Q: What does PET-OMat-S (machine-learned potential) give for ordered ZrAuAl0.25Ga0.75 in P-43m, no. 215 (+3% strain along [001], no Poisson relaxation)?
A: The E_strained − E_unstrained is 9.399 meV/atom and the uniaxial stress (tension positive) is 4.644 GPa.

Task: estimate the PET-OMat-S (machine-learned potential) result for MgV2P2O10 in C2/m, no. 12 (+2% strain along [010], no Poisson relaxation).
Answer: E_strained − E_unstrained 3.823 meV/atom and uniaxial stress (tension positive) 4.787 GPa

Task: estimate the r2SCAN result for TiSn3S7Se in R3m (+2% uniaxial strain along [0001]).
Answer: E_strained − E_unstrained 2.341 meV/atom and uniaxial stress (tension positive) 1.698 GPa

Q: What does MACE-MPA-0 (machine-learned potential) give for Li4CdN2 (lithium cadmium nitride) in C2/m, no. 12 (+2.4% biaxial strain in (0001), no Poisson relaxation)?
A: The E_strained − E_unstrained is 5.001 meV/atom and the mean biaxial stress (tension positive) is 2.781 GPa.

Task: estimate the Vashishta (force field) result for 21H-SiC (+2% biaxial strain in (0001), no Poisson relaxation).
Answer: E_strained − E_unstrained 12.96 meV/atom and mean biaxial stress (tension positive) 9.429 GPa

Q: What does PET-OMat-S (machine-learned potential) give for intermetallic Zr8V in I4/mmm, no. 139 (biaxially strained by +1.5% in the (001) plane)?
A: The E_strained − E_unstrained is 2.373 meV/atom and the mean biaxial stress (tension positive) is 1.268 GPa.

Task: estimate the PET-MAD-S 1.6 (machine-learned potential) result for HfZr2Pd4As4 (hafnium zirconium palladium arsenide) in Pm, no. 6 (+0.75% axial strain in the [001] direction).
Answer: E_strained − E_unstrained 0.480 meV/atom and uniaxial stress (tension positive) 1.069 GPa

Task: estimate the EAM (force field) result for intermetallic WAu4 in I4/m, no. 87 (-2% axial strain in the [100] direction).
Answer: E_strained − E_unstrained 0.991 meV/atom and uniaxial stress (tension positive) -0.870 GPa

Q: What does CHGNet 0.3.0 (machine-learned potential) give for CoGe2 (cobalt germanide) in Cmce, no. 64 (-1% axial strain in the [100] direction)?
A: The E_strained − E_unstrained is 0.482 meV/atom and the uniaxial stress (tension positive) is -0.922 GPa.

Task: estimate the r2SCAN+rVV10 result for intermetallic IrGa4Al in I4/mcm, no. 140 (biaxially strained by -1.2% in the (001) plane).
Answer: E_strained − E_unstrained 2.507 meV/atom and mean biaxial stress (tension positive) -2.075 GPa

Task: estimate the PBEsol result for AgLi2IrH6 (silver lithium iridium hydride) in P-3m1, no. 164 (biaxially strained by +1% in the (0001) plane).
Answer: E_strained − E_unstrained 0.387 meV/atom and mean biaxial stress (tension positive) 0.734 GPa

Task: estimate the EAM (force field) result for intermetallic TaPd in P4/nmm, no. 129 (+1% axial strain in the [100] direction).
Answer: E_strained − E_unstrained 0.292 meV/atom and uniaxial stress (tension positive) 0.572 GPa

Task: estimate the PET-MAD-S 1.6 (machine-learned potential) result for NbO (niobium oxide) in Pm-3m, no. 221 (+2.25% shear, axes [001] and [110]).
Answer: E_strained − E_unstrained 1.594 meV/atom and shear stress τ 1.851 GPa

Q: What does PBEsol give for ordered Mg0.5Hg0.5S0.25Se0.75 in R3m, no. 160 (+1.5% axial strain in the [1-100] direction)?
A: The E_strained − E_unstrained is 0.758 meV/atom and the uniaxial stress (tension positive) is 0.625 GPa.

Task: estimate the MACE-MPA-0 (machine-learned potential) result for ordered Cd0.125Hg0.375Zn0.5Se in P3m1, no. 156 (biaxially strained by +0.8% in the (10-10) plane).
Answer: E_strained − E_unstrained 0.799 meV/atom and mean biaxial stress (tension positive) 0.591 GPa

Q: What does CHGNet 0.3.0 (machine-learned potential) give for intermetallic Ti3Ru2Ir in I4/mmm, no. 139 (biaxially strained by +1.2% in the (001) plane)?
A: The E_strained − E_unstrained is 1.369 meV/atom and the mean biaxial stress (tension positive) is 1.226 GPa.

Task: estimate the PBEsol result for CrCo3S4 in P-43m (+1% biaxial strain in the (001) plane).
Answer: E_strained − E_unstrained 1.467 meV/atom and mean biaxial stress (tension positive) 1.556 GPa

Task: estimate the r2SCAN+D3(BJ)-ATM result for laitakarite (Bi4Se3) in R-3m (-1.2% uniaxial strain along [11-20]).
Answer: E_strained − E_unstrained 0.748 meV/atom and uniaxial stress (tension positive) -0.597 GPa

Q: What does GFN1-xTB (tight binding) give for InGa5P2As4 in Pm, no. 6 (biaxially strained by +1.2% in the (001) plane)?
A: The E_strained − E_unstrained is 2.485 meV/atom and the mean biaxial stress (tension positive) is 1.403 GPa.

Task: estimate the PBEsol result for ZnSe (zinc selenide) in P6_3mc, no. 186 (-1.6% axial strain in the [11-20] direction).
Answer: E_strained − E_unstrained 1.456 meV/atom and uniaxial stress (tension positive) -1.289 GPa

Task: estimate the SOGGA result for stannite Cu2CdSnS4 in I-42m (-1% uniaxial strain along [110]).
Answer: E_strained − E_unstrained 0.514 meV/atom and uniaxial stress (tension positive) -0.756 GPa

Task: estimate the PET-OMat-S (machine-learned potential) result for Pb3CdSSe3 in P4mm, no. 99 (biaxially strained by -1% in the (001) plane).
Answer: E_strained − E_unstrained 2.127 meV/atom and mean biaxial stress (tension positive) -1.246 GPa

Task: estimate the PET-OMAD-S (machine-learned potential) result for wolframite-type GaTaO4 in P2/c, no. 13 (biaxially strained by -2% in the (010) plane).
Answer: E_strained − E_unstrained 9.409 meV/atom and mean biaxial stress (tension positive) -7.150 GPa

Q: What does SevenNet-0 (machine-learned potential) give for Ba2MgS2Br2 in I4/mmm, no. 139 (biaxially strained by +2.4% in the (001) plane)?
A: The E_strained − E_unstrained is 7.443 meV/atom and the mean biaxial stress (tension positive) is 1.557 GPa.